Simulation summary

niobium disilicide (NbSi₂) [P6₂22], freestanding 0.82-nm-diameter nanowire oriented along the [101̄0] direction, longitudinal transport at 300 K, one 30-atom Nb₁₀Si₂₀ unit per period by PBEsol on rescaled r2SCAN geometries (remark: not checked against measurements; its moments gain little, and may vanish with more k-points) → ballistic conductance (Fermi level shifted by -0.2 eV) 3.37 G₀, ballistic conductance (Fermi level shifted by -0.1 eV) 3.11 G₀, ballistic conductance (Fermi level shifted by +0.1 eV) 2.93 G₀, ballistic conductance (Fermi level shifted by +0.2 eV) 2.29 G₀